DFT results

Crystal & Space group & Functional & Remark & Result & measured \\
\hline
IrGeP & Pmn2_1 & r2SCAN shifted to the HSE06 gap & - & refractive index n (λ → ∞) 4.20; ε∞ 17.7; refractive index n (λ = 589 nm) 4.41; optical birefringence (λ → ∞) 0.587; birefringence at a wavelength of 589 nm 0.639; direct absorption onset at α = 1 μm⁻¹ 1.12 eV & - \\
C2H6N8O3Pb & P2_1/c & r2SCAN+rVV10 shifted to the HSE06 gap & - & refractive index n (λ → ∞) 1.78; ε∞ 3.18; refractive index n (λ = 589 nm) 1.82; optical birefringence (λ → ∞) 0.326; birefringence at a wavelength of 589 nm 0.352; Abbe number (νd) 33 & - \\
praseodymium stannate pyrochlore & - & r2SCAN shifted to the HSE06 gap & 4f levels left out & refractive index n (λ → ∞) 1.98; ε∞ 3.91; refractive index n (λ = 589 nm) 2.01; Abbe number (νd) 38; direct absorption onset at α = 1 μm⁻¹ 4.90 eV; calculated onset–gap separation (E_onset − E_gap) 0.51 eV & - \\
Mn2KCsCl6 & C2/c & r2SCAN+U+rVV10 shifted to the HSE06 gap & - & refractive index n (λ → ∞) 1.61; ε∞ 2.61; refractive index n (λ = 589 nm) 1.64; optical birefringence (λ → ∞) 0.019; birefringence at a wavelength of 589 nm 0.019; Abbe number (νd) 42 & - \\
YPm2Tl3Se6 & C2/m & r2SCAN+rVV10 shifted to the HSE06 gap & - & refractive index n (λ → ∞) 2.73; ε∞ 7.46; refractive index n (λ = 589 nm) 3.00; optical birefringence (λ → ∞) 0.066; birefringence at a wavelength of 589 nm 0.086; direct absorption onset at α = 1 μm⁻¹ 2.72 eV & - \\
NaBaMoN3 & C2/c & r2SCAN shifted to the HSE06 gap & - & refractive index n (λ → ∞) 2.66; ε∞ 7.09; refractive index n (λ = 589 nm) 3.40; optical birefringence (λ → ∞) 0.479; birefringence at a wavelength of 589 nm 1.383; direct absorption onset at α = 1 μm⁻¹ 2.07 eV & - \\
Cd2MgBr6 & C2/m & r2SCAN+rVV10 shifted to the HSE06 gap & - & refractive index n (λ → ∞) 1.94; ε∞ 3.77; refractive index n (λ = 589 nm) 1.99; optical birefringence (λ → ∞) 0.036; birefringence at a wavelength of 589 nm 0.040; Abbe number (νd) 29 & - \\
SrIn2P4O14 & C2/c & r2SCAN shifted to the HSE06 gap & - & refractive index n (λ → ∞) 1.64; ε∞ 2.67; refractive index n (λ = 589 nm) 1.65; optical birefringence (λ → ∞) 0.009; birefringence at a wavelength of 589 nm 0.010; Abbe number (νd) 72 & - \\
HfPuBa2O6 & R-3 & r2SCAN shifted to the HSE06 gap & - & refractive index n (λ → ∞) 1.97; ε∞ 3.90; refractive index n (λ = 589 nm) 2.01; optical birefringence (λ → ∞) 0.023; birefringence at a wavelength of 589 nm 0.026; Abbe number (νd) 44 & - \\
La2CN3Br & Cmmm & r2SCAN shifted to the HSE06 gap & - & refractive index n (λ → ∞) 2.20; ε∞ 4.82; refractive index n (λ = 589 nm) 2.28; optical birefringence (λ → ∞) 0.120; birefringence at a wavelength of 589 nm 0.126; Abbe number (νd) 19 & - \\
C3H2K2O5 & P2_1/c & r2SCAN+rVV10 shifted to the HSE06 gap & - & refractive index n (λ → ∞) 1.55; ε∞ 2.40; refractive index n (λ = 589 nm) 1.56; optical birefringence (λ → ∞) 0.052; birefringence at a wavelength of 589 nm 0.055; Abbe number (νd) 61 & - \\
monoclinic KClO3 & P21/m & r2SCAN shifted to the HSE06 gap & - & refractive index n (λ → ∞) 1.57; ε∞ 2.47; refractive index n (λ = 589 nm) 1.59; optical birefringence (λ → ∞) 0.177; birefringence at a wavelength of 589 nm 0.186; Abbe number (νd) 58 & refractive index 1.409 (monoclinic, at 589 nm, lower of two listed indices), size of the birefringence 0.115 (at 589 nm) \\
cubic elpasolite HoNaRb2F6 & - & r2SCAN shifted to the HSE06 gap & 4f levels left out & refractive index n (λ → ∞) 1.44; ε∞ 2.06; refractive index n (λ = 589 nm) 1.44; Abbe number (νd) 100; direct absorption onset at α = 1 μm⁻¹ 8.97 eV; calculated onset–gap separation (E_onset − E_gap) 0.12 eV & - \\
Chevrel-phase Mo3MgSe4 & P-1 & r2SCAN shifted to the HSE06 gap & - & refractive index n (λ → ∞) 3.40; ε∞ 11.6; refractive index n (λ = 589 nm) 4.39; optical birefringence (λ → ∞) 0.133; birefringence at a wavelength of 589 nm 0.641; direct absorption onset at α = 1 μm⁻¹ 2.05 eV & - \\
lanthanum oxyfluoride & Pnma & r2SCAN shifted to the HSE06 gap & - & refractive index n (λ → ∞) 1.81; ε∞ 3.29; refractive index n (λ = 589 nm) 1.84; optical birefringence (λ → ∞) 0.029; birefringence at a wavelength of 589 nm 0.031; Abbe number (νd) 51 & - \\
Eu3GdP4O16 & Cm & r2SCAN shifted to the HSE06 gap & - & refractive index n (λ → ∞) 1.78; ε∞ 3.17; refractive index n (λ = 589 nm) 1.83; optical birefringence (λ → ∞) 0.110; birefringence at a wavelength of 589 nm 0.127; Abbe number (νd) 15 & - \\
CaBa3Te4 & Cmmm & r2SCAN+rVV10 shifted to the HSE06 gap & - & refractive index n (λ → ∞) 2.37; ε∞ 5.59; refractive index n (λ = 589 nm) 2.58; optical birefringence (λ → ∞) 0.005; birefringence at a wavelength of 589 nm 0.009; direct absorption onset at α = 1 μm⁻¹ 2.64 eV & - \\
Sr2YCu2FeO7 & Ima2 & r2SCAN+U shifted to the HSE06 gap & - & refractive index n (λ → ∞) 2.18; ε∞ 4.77; refractive index n (λ = 589 nm) 2.35; optical birefringence (λ → ∞) 0.292; birefringence at a wavelength of 589 nm 0.450; Abbe number (νd) 7.3 & - \\
C5H6ClNO5 & P-1 & r2SCAN+rVV10 shifted to the HSE06 gap & - & refractive index n (λ → ∞) 1.72; ε∞ 2.96; refractive index n (λ = 589 nm) 1.76; optical birefringence (λ → ∞) 0.326; birefringence at a wavelength of 589 nm 0.374; Abbe number (νd) 24 & - \\
Np3PaRb4O12 & C2/m & r2SCAN shifted to the HSE06 gap & - & refractive index n (λ → ∞) 2.00; ε∞ 4.00; refractive index n (λ = 589 nm) 2.05; optical birefringence (λ → ∞) 0.041; birefringence at a wavelength of 589 nm 0.073; Abbe number (νd) 22 & - \\
CsIn5S8 & C2/m & r2SCAN shifted to the HSE06 gap & - & refractive index n (λ → ∞) 2.51; ε∞ 6.31; refractive index n (λ = 589 nm) 2.72; optical birefringence (λ → ∞) 0.022; birefringence at a wavelength of 589 nm 0.046; direct absorption onset at α = 1 μm⁻¹ 2.67 eV & - \\
LaCa2NaSe4 & P2/m & r2SCAN+rVV10 shifted to the HSE06 gap & - & refractive index n (λ → ∞) 2.33; ε∞ 5.44; refractive index n (λ = 589 nm) 2.48; optical birefringence (λ → ∞) 0.074; birefringence at a wavelength of 589 nm 0.090; direct absorption onset at α = 1 μm⁻¹ 3.14 eV & - \\
CaC2O4·3H2O & P-1 & r2SCAN+rVV10 shifted to the HSE06 gap & - & refractive index n (λ → ∞) 1.54; ε∞ 2.38; refractive index n (λ = 589 nm) 1.56; optical birefringence (λ → ∞) 0.073; birefringence at a wavelength of 589 nm 0.078; Abbe number (νd) 58 & - \\
Pb3LiNa3O8 & R-3m & r2SCAN shifted to the HSE06 gap & - & refractive index n (λ → ∞) 2.02; ε∞ 4.10; refractive index n (λ = 589 nm) 2.13; optical birefringence (λ → ∞) 0.137; birefringence at a wavelength of 589 nm 0.150; direct absorption onset at α = 1 μm⁻¹ 2.64 eV & - \\